Computed values

We ran r2SCAN meta-GGA on W4V2CN5 (space group P3m1) and found that its density of states N(E) averaged over approximately E_F ± 0.4 eV is 0.530 states/eV per atom.
We ran HSE06 hybrid DFT on Al6N4PAs (space group P3m1) (on the lattice of Ga6N4PAs) and found that its density of states N(E) averaged over approximately E_F ± 0.4 eV is 0.041 states/eV per atom.
We ran r2SCAN+D3(BJ) on ZrNbPd2Ga2 (space group Pm) and found that its density of states N(E) averaged over approximately E_F ± 0.4 eV is 0.504 states/eV per atom and its mixing energy relative to NbPdGa and ZrPdGa in the I4mm structure is 5.148 meV per atom.
We ran HISS on MnNi4 (space group I4/m) (remark: doubtful: it relaxed to a cell whose proportions differ from the given one's by over 8%) and found that its density of states N(E) averaged over approximately E_F ± 0.4 eV is 0.279 states/eV per atom, its spin polarization around the Fermi energy is -25.27 % and its maximum site-projected spin moment is 4.188 μ_B. In experiments on Ni0.8Mn0.2 (alloy), the ordered moment is 0.98 μB (for Mn, 96 K, in 20 kOe field, neutron diffuse scattering).
When VSe2 (space group R-3m) is calculated with r2SCAN+D3(BJ), the density of states N(E) averaged over approximately E_F ± 0.4 eV is 0.589 states/eV per atom, the spin polarization around the Fermi energy is 76.90 % and the maximum site-projected spin moment is 1.289 μ_B.
When Sc3GaN (space group Pm-3m) is calculated with r2SCAN meta-GGA, the density of states N(E) averaged over approximately E_F ± 0.4 eV is 0.427 states/eV per atom.
When Sn5Se7 (space group C2/m) is calculated with DFT-LDA, the density of states N(E) averaged over approximately E_F ± 0.4 eV is 0.320 states/eV per atom.
We ran r2SCAN+D3(BJ) on TaTiHf2Nb2Si4 (space group P2/m) and found that its density of states N(E) averaged over approximately E_F ± 0.4 eV is 0.350 states/eV per atom and its mixing energy relative to TaTiNb4Si4 and TaTiHf4Si4 in the P4/m structure is -6.599 meV per atom.
We ran HSE06 hybrid DFT on Ta5Au (space group P2/m) and found that its density of states N(E) averaged over approximately E_F ± 0.4 eV is 0.741 states/eV per atom.
When ZrScInAl (space group I4/mmm) is calculated with HSE06 hybrid DFT, the density of states N(E) averaged over approximately E_F ± 0.4 eV is 0.561 states/eV per atom, the arithmetic mean of the Voigt and Reuss shear moduli is 55.09 GPa, the Young's modulus (Voigt–Reuss–Hill average) is 137.3 GPa, the frequency of the highest optical mode at Γ in the computed cell is 300.7 cm⁻¹, the mixing energy relative to Zr2InAl and Sc2InAl in the P4/mmm structure is 23.94 meV per atom and the ν (Hill average) is 0.246.
When Ga2B2AsBi3 (space group C2) is calculated with vdW-DF3-opt2, the density of states N(E) averaged over approximately E_F ± 0.4 eV is 0.073 states/eV per atom and the mixing energy relative to Ga4AsBi3 and B4AsBi3 in the I-42m structure is 56.98 meV per atom.
We ran DFT (PBEsol) on NiPd3Si8 (space group Pm-3m) and found that its density of states N(E) averaged over approximately E_F ± 0.4 eV is 0.324 states/eV per atom.
We ran r2SCAN meta-GGA on AlB2-type MnB2 (space group P6/mmm) (sheared by +2.25% between the [0001] and [11-20] axes) and found that its density of states N(E) averaged over approximately E_F ± 0.4 eV is 0.144 states/eV per atom, its frequency of the highest optical mode at Γ in the computed cell is 904.9 cm⁻¹, its strain-induced change in total energy is 1.582 meV per atom and its τ_shear is 2.841 GPa.
When alpha-Sn is calculated with r2SCAN meta-GGA, the density of states N(E) averaged over approximately E_F ± 0.4 eV is 0.054 states/eV per atom and the frequency of the highest optical mode at Γ in the computed cell is 188.5 cm⁻¹.
We ran r2SCAN+SOC on In5GaAs2Bi4 (space group C2) and found that its density of states N(E) averaged over approximately E_F ± 0.4 eV is 0.095 states/eV per atom.
We ran MS1 on Ba2Sr2InGa3Al4 (space group I4mm) and found that its density of states N(E) averaged over approximately E_F ± 0.4 eV is 0.299 states/eV per atom.
We ran r2SCAN meta-GGA on L10 MnPd (space group P4/mmm) (-2.25% uniaxial strain along [110]) and found that its density of states N(E) averaged over approximately E_F ± 0.4 eV is 0.444 states/eV per atom, its frequency of the highest optical mode at Γ in the computed cell is 217.4 cm⁻¹, its maximum site-projected spin moment is 4.261 μ_B, its strain-induced change in total energy is 3.988 meV per atom and its tension-positive uniaxial stress is -3.767 GPa. In experiments on unstrained MnPd (CuAuI type, P4/mmm), the ordered moment is 4.4 μB (for Mn, 298 K, neutron diffraction).
We ran optB86b-vdW on InGa6N5As2 (space group R3m) and found that its density of states N(E) averaged over approximately E_F ± 0.4 eV is 0.114 states/eV per atom.
When YAgGa2Al (space group F222) is calculated with r2SCAN meta-GGA, the density of states N(E) averaged over approximately E_F ± 0.4 eV is 0.213 states/eV per atom.
We ran DFT-LDA on Ba2MgCdPt4In2 (space group C222) and found that its density of states N(E) averaged over approximately E_F ± 0.4 eV is 0.466 states/eV per atom and its mixing energy relative to BaMgPt2In and BaCdPt2In in the I-4m2 structure is -2.252 meV per atom.
We ran DFT (PBEsol) on Sr4NiPtCu2P4 (space group Imm2) (ε_biax = -2% in the (001) plane) and found that its density of states N(E) averaged over approximately E_F ± 0.4 eV is 0.343 states/eV per atom, its strain-induced change in total energy is 7.843 meV per atom and its average in-plane stress (σ_xx + σ_yy)/2 (tensile > 0) is -3.136 GPa.
We ran MS2 on TaNbVN3 (space group P3) and found that its density of states N(E) averaged over approximately E_F ± 0.4 eV is 0.262 states/eV per atom.
We ran AM05 on TaNbN2 (space group Amm2) and found that its density of states N(E) averaged over approximately E_F ± 0.4 eV is 0.198 states/eV per atom and its mixing energy relative to NbN and TaN in the P63/mmc structure is -5.999 meV per atom.
When AuPbBi (space group F-43m) is calculated with SCAN (remark: doubtful), the density of states N(E) averaged over approximately E_F ± 0.4 eV is 0.351 states/eV per atom.
When CdGaBiTe2Se2 (space group C2) is calculated with MVS, the density of states N(E) averaged over approximately E_F ± 0.4 eV is 0.189 states/eV per atom.
When Pd4Sn (space group P2/m) is calculated with DFT (PBEsol), the density of states N(E) averaged over approximately E_F ± 0.4 eV is 0.546 states/eV per atom.
We ran TM on Ir4Ni (space group I4/m) and found that its density of states N(E) averaged over approximately E_F ± 0.4 eV is 1.181 states/eV per atom.
We ran HSE12 on MgCd2Nd (space group Fm-3m) (remark: doubtful: the run may have ended in a false, metastable or unconverged electronic or spin state) and found that its density of states N(E) averaged over approximately E_F ± 0.4 eV is 1.090 states/eV per atom, its spin polarization around the Fermi energy is 52.14 % and its maximum site-projected spin moment is 3.748 μ_B.
We ran HSE06 hybrid DFT on Mg4Au4GaHg3 (space group P-43m) (remark: doubtful) and found that its density of states N(E) averaged over approximately E_F ± 0.4 eV is 0.385 states/eV per atom.
When Zr2Nb2AlGa (space group Cmcm) is calculated with DFT (PBEsol), the density of states N(E) averaged over approximately E_F ± 0.4 eV is 0.793 states/eV per atom and the frequency of the highest optical mode at Γ in the computed cell is 339.0 cm⁻¹.
We ran HSE06 hybrid DFT on Zr5NbN6 (space group P-6m2) and found that its density of states N(E) averaged over approximately E_F ± 0.4 eV is 0.238 states/eV per atom.
When Sc8Zr2ZnHg (space group I4/mmm) is calculated with DFT (PBEsol), the density of states N(E) averaged over approximately E_F ± 0.4 eV is 1.351 states/eV per atom, the arithmetic mean of the Voigt and Reuss shear moduli is 35.36 GPa, the Young's modulus (Voigt–Reuss–Hill average) is 90.45 GPa, the frequency of the highest optical mode at Γ in the computed cell is 223.7 cm⁻¹, the mixing energy relative to Sc4ZrZn and Sc4ZrHg in the P4/mmm structure is 4.819 meV per atom and the ν (Hill average) is 0.279.